First-principles data

[HSE06] Al2InGaN4 (I-4) (remark: doubtful: it includes the strain energy of another functional's geometry): energy of mixing ΔE_mix (reference states: In3GaN4 and Al3GaN4, both in space group I-42m) = 21.54 meV/atom